Simulation summary

formula, space group, functional, shortest center-to-vertex distance in the H coordination polyhedron [angstrom], longest H–neighbour distance in the first coordination sphere [angstrom]
C6H2Cl2O4, P21/c, r²SCAN+D3(BJ), 0.991, 0.991